Computed values

| compound | symmetry | method | remark | ratio of the best direction's lattice thermal conductivity to the worst's at 300 K by the Boltzmann equation in r2SCAN | lattice thermal conductivity in its worst direction at 300 K by the Boltzmann equation in r2SCAN [W/(m K)] | mean lattice thermal conductivity in r2SCAN with dispersion forces at 300 K [W/(m K)] |
|---|---|---|---|---|---|---|
| CrAlMgS4 | #74 | Boltzmann equation in r²SCAN+rVV10 | without scattering by spins | 1.20 | 13.93 | 15.22 |